Calculated properties

formula  space group  functional  r2SCAN work of adhesion to Cu(111) [J/m²]  specific interfacial energy in contact with copper (111) using the r2SCAN functional [J/m²]  W$_{ad}$/W$_{coh}$ with Cu(111) (r2SCAN)
Co1 Ni1 Si4  R-3m, #166  r2SCAN  2.45  0.62  0.78